| formula | symmetry | case | method | ionization potential (IP) [eV] |
|---|---|---|---|---|
| Cs2Tl3Cl5 | C2/m | (100) surface, 6.7 Å film | HISS | 6.3 |
| Li4OBr2 | I4/mmm | (100) facet, t_film = 9.7 Å | WC | 5.6 |
| InGaAl2P2Sb2 | Cm | (010) facet, t_film = 8.3 Å | PBEsol+D3(BJ) | 4.6 |
| SrSeO4 | I41/a | (001) surface, 9.1 Å film | r2SCAN meta-GGA | 7.5 |